Simulation summary

the gas-phase EI fragmentation pathway SF6 + e⁻ → SF5 + F⁺ + 2e⁻ was studied in PBE0-D3(BJ)//ωB97X-D3(BJ) (remark: not checked against measurements), where its thermochemical threshold energy at 0 K equals 21.59 eV. As_Ga in ordered Ga0.125Al0.875N [Cm] (chemically ordered alloy, elemental reservoirs (Δμi = 0 for all species)) was studied in r²SCAN with HSE06 band edges (remark: not checked against measurements), where its formation energy with Fermi level in mid gap equals 3.52 eV and its most stable charge with Fermi level in mid gap equals 2 e. the decomposition of surface-bound AlHBr2 to surface-bound AlHBr and bromine adatom on Mo(110) was studied in optB88-vdW//rev-vdW-DF2 (remark: the same calculation in rev-vdW-DF2 missed its lab check; the saddle is mainly another motion than the bond's breaking), where its activation barrier from the adsorbed reactant equals 0.04 eV and its energy of the transition state relative to the gas-phase reactant equals -2.82 eV. Vanadium (V, which isn't a vacancy) on Si's site in β-Si3N4 [P63/m] was studied in HSE06 hybrid DFT (remark: this method missed its lab check), where its highest stable charge equals 1 e and its lowest stable charge equals -2 e. A Ga atom (bonded to 5 O; 3.88 Å from the defect) at an O vacancy (charge 0; the missing O was bonded to 2 In and 1 Zn; nearest metals In at 2.0 Å, Zn at 2.1 Å, In at 2.6 Å, In at 2.7 Å and Ga at 3.4 Å) in a-InGaZnO (In:Ga:Zn = 3:1:1) was studied in HSE06 on r²SCAN geometries (remark: such values missed their lab check; a learned potential made the glass; it may ionize in a larger cell), where its quadrupole coupling C_Q of ⁷¹Ga equals 15.3 MHz. Within CCSD(T) with measured sublimation enthalpies and rev-vdW-DF2's formation energy of the solid, the reaction RuCp2(g) + 2.024 Al(CH3)3(g) → RuAl(s) + 1.024 Al(CH3)2Cp(g) + 4/3 CpH(g) + 47/21 CH4(g) is found to have a reaction enthalpy at 298 K of -1.46 eV. Within rev-vdW-DF2//r²SCAN+rVV10, the removal of one surface atom as H2O(g) on initially clean amorphous InGaZnO4 with 5.2 adsorbed H atoms per nm² (1.16 nm² slab cell) (remark: not checked against measurements; a rebuilt layer, which a real surface needn't reach; an upper bound; one patch of a glass that a learned potential made) is found to have a removal energy (at the easiest site found, with any ligands taken from the surface) of 1.44 eV. Within ωB97M-V//ωB97X-D3(BJ), the gas-phase ion-pair formation e⁻ + ZnMe(iBu) → ZnMe⁻ + iBu⁺ (rearranged) + e⁻ (remark: not checked against measurements) is found to have a thermochemical threshold energy at 0 K of 8.54 eV.